{"formula": "neutral Si atom interacting with a neutral Y atom in vacuum", "case": "lowest electronic state found, head-on collision, by centre-of-mass energy", "xc": "scalar-relativistic Hartree-Fock", "remark": "not checked against measurements", "distance of closest approach (at 1000 eV) [Å]": 0.517, "distance of closest approach (at 3000 eV) [Å]": 0.3408}
{"formula": "neutral Ag atom interacting with a neutral Te atom in vacuum", "case": "lowest electronic state found, head-on collision, by centre-of-mass energy", "xc": "scalar-relativistic CCSD(T)", "remark": "not checked against measurements", "distance of closest approach (at 1 eV) [Å]": 2.001, "distance of closest approach (at 3 eV) [Å]": 1.901, "distance of closest approach (at 10 eV) [Å]": 1.715, "distance of closest approach (at 30 eV) [Å]": 1.493, "distance of closest approach (at 100 eV) [Å]": 1.228, "distance of closest approach (at 300 eV) [Å]": 0.985}
{"formula": "neutral Co atom interacting with a neutral Ir atom in vacuum", "case": "lowest electronic state found, head-on collision, by centre-of-mass energy", "xc": "scalar-relativistic LDA", "remark": "not checked against measurements; lacks spin-orbit coupling, which matters here", "distance of closest approach (at 1 eV) [Å]": 1.585, "distance of closest approach (at 3 eV) [Å]": 1.538, "distance of closest approach (at 10 eV) [Å]": 1.429, "distance of closest approach (at 30 eV) [Å]": 1.270, "distance of closest approach (at 100 eV) [Å]": 1.057}
{"formula": "neutral Cr atom interacting with a neutral Mo atom in vacuum", "case": "lowest electronic state found, head-on collision, by centre-of-mass energy", "xc": "scalar-relativistic CCSD(T)", "remark": "not checked against measurements; less sure, as one determinant describes the pair poorly", "distance of closest approach (at 1 eV) [Å]": 1.529, "distance of closest approach (at 3 eV) [Å]": 1.461, "distance of closest approach (at 10 eV) [Å]": 1.348, "distance of closest approach (at 30 eV) [Å]": 1.195, "distance of closest approach (at 1000 eV) [Å]": 0.589}
{"formula": "neutral S atom interacting with a neutral Bi atom in vacuum", "case": "lowest electronic state found, head-on collision, by centre-of-mass energy", "xc": "scalar-relativistic MP2", "remark": "not checked against measurements; lacks spin-orbit coupling, which matters here", "distance of closest approach (at 1 eV) [Å]": 1.842, "distance of closest approach (at 3 eV) [Å]": 1.774, "distance of closest approach (at 10 eV) [Å]": 1.623, "distance of closest approach (at 30 eV) [Å]": 1.412, "distance of closest approach (at 100 eV) [Å]": 1.123}
{"formula": "neutral P atom interacting with a neutral Sb atom in vacuum", "case": "lowest electronic state found, head-on collision, by centre-of-mass energy", "xc": "scalar-relativistic ωB97M-V", "remark": "not checked against measurements; the basis may hold a barely bound electron too tightly", "distance of closest approach (at 3000 eV) [Å]": 0.3811}
{"formula": "neutral Ne atom interacting with a neutral Rb atom in vacuum", "case": "lowest electronic state found, head-on collision, by centre-of-mass energy", "xc": "scalar-relativistic Hartree-Fock", "remark": "not checked against measurements", "distance of closest approach (at 1000 eV) [Å]": 0.4574, "distance of closest approach (at 3000 eV) [Å]": 0.2987}
{"formula": "an isolated pair of neutral Ar and In atoms", "case": "lowest electronic state found, head-on collision, by centre-of-mass energy", "xc": "scalar-relativistic Hartree-Fock", "remark": "not checked against measurements", "distance of closest approach (at 1000 eV) [Å]": 0.589, "distance of closest approach (at 3000 eV) [Å]": 0.3976}
{"formula": "neutral Sn atom interacting with a neutral Bi atom in vacuum", "case": "lowest electronic state found, head-on collision, by centre-of-mass energy", "xc": "scalar-relativistic MP2", "remark": "not checked against measurements; lacks spin-orbit coupling, which matters here", "distance of closest approach (at 1 eV) [Å]": 2.084, "distance of closest approach (at 3 eV) [Å]": 1.990, "distance of closest approach (at 10 eV) [Å]": 1.804, "distance of closest approach (at 30 eV) [Å]": 1.572, "distance of closest approach (at 100 eV) [Å]": 1.293}
{"formula": "neutral Y atom interacting with a neutral Rh atom in vacuum", "case": "lowest electronic state found, head-on collision, by centre-of-mass energy", "xc": "scalar-relativistic CCSD(T)", "remark": "not checked against measurements; less sure, as one determinant describes the pair poorly", "distance of closest approach (at 1 eV) [Å]": 1.655, "distance of closest approach (at 3 eV) [Å]": 1.610, "distance of closest approach (at 10 eV) [Å]": 1.502, "distance of closest approach (at 30 eV) [Å]": 1.341, "distance of closest approach (at 1000 eV) [Å]": 0.671}
{"formula": "an isolated pair of neutral B and Nb atoms", "case": "lowest electronic state found, head-on collision, by centre-of-mass energy", "xc": "scalar-relativistic r2SCAN", "remark": "not checked against measurements", "distance of closest approach (at 1000 eV) [Å]": 0.3775, "distance of closest approach (at 3000 eV) [Å]": 0.2332}
{"formula": "neutral P atom interacting with a neutral Fe atom in vacuum", "case": "lowest electronic state found, head-on collision, by centre-of-mass energy", "xc": "scalar-relativistic r2SCAN", "remark": "not checked against measurements", "distance of closest approach (at 1 eV) [Å]": 1.578, "distance of closest approach (at 3 eV) [Å]": 1.497, "distance of closest approach (at 10 eV) [Å]": 1.337, "distance of closest approach (at 30 eV) [Å]": 1.129, "distance of closest approach (at 100 eV) [Å]": 0.884, "distance of closest approach (at 300 eV) [Å]": 0.681}
{"formula": "an isolated pair of neutral Mg and Rh atoms", "case": "lowest electronic state found, head-on collision, by centre-of-mass energy", "xc": "scalar-relativistic CCSD(T)", "remark": "not checked against measurements", "distance of closest approach (at 1 eV) [Å]": 1.813, "distance of closest approach (at 3 eV) [Å]": 1.691, "distance of closest approach (at 10 eV) [Å]": 1.478, "distance of closest approach (at 30 eV) [Å]": 1.238, "distance of closest approach (at 100 eV) [Å]": 0.977, "distance of closest approach (at 300 eV) [Å]": 0.736}
{"formula": "neutral As atom interacting with a neutral Rb atom in vacuum", "case": "lowest electronic state found, head-on collision, by centre-of-mass energy", "xc": "scalar-relativistic MP2", "remark": "not checked against measurements", "distance of closest approach (at 1000 eV) [Å]": 0.616, "distance of closest approach (at 3000 eV) [Å]": 0.4307}
{"formula": "neutral Mg atom interacting with a neutral Ag atom in vacuum", "case": "lowest electronic state found, head-on collision, by centre-of-mass energy", "xc": "scalar-relativistic r2SCAN", "remark": "not checked against measurements", "distance of closest approach (at 1 eV) [Å]": 1.906, "distance of closest approach (at 3 eV) [Å]": 1.752, "distance of closest approach (at 10 eV) [Å]": 1.508, "distance of closest approach (at 30 eV) [Å]": 1.261, "distance of closest approach (at 100 eV) [Å]": 0.996, "distance of closest approach (at 300 eV) [Å]": 0.747}
{"formula": "an isolated pair of neutral Ni and Zr atoms", "case": "lowest electronic state found, head-on collision, by centre-of-mass energy", "xc": "scalar-relativistic Hartree-Fock", "remark": "not checked against measurements", "distance of closest approach (at 10 eV) [Å]": 1.591, "distance of closest approach (at 30 eV) [Å]": 1.279, "distance of closest approach (at 100 eV) [Å]": 1.015, "distance of closest approach (at 300 eV) [Å]": 0.801, "distance of closest approach (at 1000 eV) [Å]": 0.600, "distance of closest approach (at 3000 eV) [Å]": 0.4189}
{"formula": "an isolated pair of neutral Se and Kr atoms", "case": "lowest electronic state found, head-on collision, by centre-of-mass energy", "xc": "scalar-relativistic Hartree-Fock", "remark": "not checked against measurements", "distance of closest approach (at 1000 eV) [Å]": 0.617, "distance of closest approach (at 3000 eV) [Å]": 0.4315}
{"formula": "an isolated pair of neutral Mn and Ba atoms", "case": "lowest electronic state found, head-on collision, by centre-of-mass energy", "xc": "scalar-relativistic MP2", "remark": "not checked against measurements; far from CCSD(T), as second order isn't enough", "distance of closest approach (at 30 eV) [Å]": 1.348}
{"formula": "an isolated pair of neutral C and W atoms", "case": "lowest electronic state found, head-on collision, by centre-of-mass energy", "xc": "scalar-relativistic PBE0", "remark": "not checked against measurements; lacks spin-orbit coupling, which matters here", "distance of closest approach (at 1 eV) [Å]": 1.330, "distance of closest approach (at 3 eV) [Å]": 1.290, "distance of closest approach (at 10 eV) [Å]": 1.192, "distance of closest approach (at 30 eV) [Å]": 1.043, "distance of closest approach (at 100 eV) [Å]": 0.837}
{"formula": "neutral Sc atom interacting with a neutral Mn atom in vacuum", "case": "lowest electronic state found, head-on collision, by centre-of-mass energy", "xc": "scalar-relativistic PBE0", "remark": "not checked against measurements", "distance of closest approach (at 1 eV) [Å]": 1.721, "distance of closest approach (at 3 eV) [Å]": 1.529, "distance of closest approach (at 10 eV) [Å]": 1.322, "distance of closest approach (at 30 eV) [Å]": 1.121, "distance of closest approach (at 100 eV) [Å]": 0.887, "distance of closest approach (at 300 eV) [Å]": 0.691}
{"formula": "neutral H atom interacting with a neutral Ar atom in vacuum", "case": "lowest electronic state found, head-on collision, by centre-of-mass energy", "xc": "scalar-relativistic LDA", "remark": "not checked against measurements", "distance of closest approach (at 1 eV) [Å]": 1.550, "distance of closest approach (at 3 eV) [Å]": 1.211, "distance of closest approach (at 10 eV) [Å]": 0.881, "distance of closest approach (at 30 eV) [Å]": 0.652, "distance of closest approach (at 100 eV) [Å]": 0.4345, "distance of closest approach (at 300 eV) [Å]": 0.256}
{"formula": "an isolated pair of neutral Li and Ru atoms", "case": "lowest electronic state found, head-on collision, by centre-of-mass energy", "xc": "scalar-relativistic CCSD(T)", "remark": "not checked against measurements", "distance of closest approach (at 1 eV) [Å]": 1.598, "distance of closest approach (at 3 eV) [Å]": 1.429, "distance of closest approach (at 10 eV) [Å]": 1.163, "distance of closest approach (at 30 eV) [Å]": 0.943, "distance of closest approach (at 100 eV) [Å]": 0.700, "distance of closest approach (at 300 eV) [Å]": 0.4982}
{"formula": "neutral F atom interacting with a neutral Cd atom in vacuum", "case": "lowest electronic state found, head-on collision, by centre-of-mass energy", "xc": "scalar-relativistic ωB97M-V", "remark": "not checked against measurements", "distance of closest approach (at 1000 eV) [Å]": 0.4767, "distance of closest approach (at 3000 eV) [Å]": 0.3103}
{"formula": "neutral Be atom interacting with a neutral Cs atom in vacuum", "case": "lowest electronic state found, head-on collision, by centre-of-mass energy", "xc": "scalar-relativistic Hartree-Fock", "remark": "not checked against measurements", "distance of closest approach (at 1 eV) [Å]": 2.690, "distance of closest approach (at 3 eV) [Å]": 2.058, "distance of closest approach (at 10 eV) [Å]": 1.551, "distance of closest approach (at 30 eV) [Å]": 1.219, "distance of closest approach (at 100 eV) [Å]": 0.871, "distance of closest approach (at 300 eV) [Å]": 0.611}
{"formula": "an isolated pair of neutral Mg and Sn atoms", "case": "lowest electronic state found, head-on collision, by centre-of-mass energy", "xc": "scalar-relativistic ωB97M-V", "remark": "not checked against measurements", "distance of closest approach (at 1000 eV) [Å]": 0.523, "distance of closest approach (at 3000 eV) [Å]": 0.3523}
{"formula": "neutral H atom interacting with a neutral Zr atom in vacuum", "case": "lowest electronic state found, head-on collision, by centre-of-mass energy", "xc": "scalar-relativistic LDA", "remark": "not checked against measurements", "distance of closest approach (at 1 eV) [Å]": 1.211, "distance of closest approach (at 3 eV) [Å]": 1.127, "distance of closest approach (at 10 eV) [Å]": 0.954, "distance of closest approach (at 30 eV) [Å]": 0.746, "distance of closest approach (at 100 eV) [Å]": 0.518, "distance of closest approach (at 300 eV) [Å]": 0.3298}
{"formula": "neutral Fe atom interacting with a neutral Hf atom in vacuum", "case": "lowest electronic state found, head-on collision, by centre-of-mass energy", "xc": "scalar-relativistic r2SCAN", "remark": "not checked against measurements", "distance of closest approach (at 300 eV) [Å]": 0.833, "distance of closest approach (at 1000 eV) [Å]": 0.632, "distance of closest approach (at 3000 eV) [Å]": 0.4584}
{"formula": "an isolated pair of neutral Be and Ag atoms", "case": "lowest electronic state found, head-on collision, by centre-of-mass energy", "xc": "scalar-relativistic Hartree-Fock", "remark": "not checked against measurements", "distance of closest approach (at 1 eV) [Å]": 1.782, "distance of closest approach (at 3 eV) [Å]": 1.570, "distance of closest approach (at 10 eV) [Å]": 1.284, "distance of closest approach (at 30 eV) [Å]": 1.029, "distance of closest approach (at 100 eV) [Å]": 0.781, "distance of closest approach (at 300 eV) [Å]": 0.558}
{"formula": "neutral P atom interacting with a neutral Tc atom in vacuum", "case": "lowest electronic state found, head-on collision, by centre-of-mass energy", "xc": "scalar-relativistic r2SCAN", "remark": "not checked against measurements", "distance of closest approach (at 300 eV) [Å]": 0.773, "distance of closest approach (at 1000 eV) [Å]": 0.532, "distance of closest approach (at 3000 eV) [Å]": 0.3612}
{"formula": "neutral F atom interacting with a neutral Cr atom in vacuum", "case": "lowest electronic state found, head-on collision, by centre-of-mass energy", "xc": "scalar-relativistic Hartree-Fock", "remark": "not checked against measurements", "distance of closest approach (at 1 eV) [Å]": 1.394, "distance of closest approach (at 3 eV) [Å]": 1.337, "distance of closest approach (at 10 eV) [Å]": 1.211, "distance of closest approach (at 30 eV) [Å]": 1.021, "distance of closest approach (at 100 eV) [Å]": 0.761, "distance of closest approach (at 300 eV) [Å]": 0.568}
{"formula": "neutral N atom interacting with a neutral Sb atom in vacuum", "case": "lowest electronic state found, head-on collision, by centre-of-mass energy", "xc": "scalar-relativistic LDA", "remark": "not checked against measurements", "distance of closest approach (at 1000 eV) [Å]": 0.4513, "distance of closest approach (at 3000 eV) [Å]": 0.2885}
{"formula": "neutral Sc atom interacting with a neutral Te atom in vacuum", "case": "lowest electronic state found, head-on collision, by centre-of-mass energy", "xc": "scalar-relativistic MP2", "remark": "not checked against measurements", "distance of closest approach (at 1 eV) [Å]": 1.939, "distance of closest approach (at 3 eV) [Å]": 1.865, "distance of closest approach (at 10 eV) [Å]": 1.694, "distance of closest approach (at 30 eV) [Å]": 1.451, "distance of closest approach (at 100 eV) [Å]": 1.146, "distance of closest approach (at 300 eV) [Å]": 0.864}